Crystal	System	Functional	Electron spin population at the molybdenum centre
[MoO(C$_{2}$H$_{3}$O$_{2}$)(OH)$_{2}$(H$_{2}$O)$_{2}$] in water	distorted octahedral, doublet, ligand bound by 1 carboxyl O; ligand, in any protonation state: acetate	ωB97M-V/SMD//B3LYP-D4 with no outer waters	0.98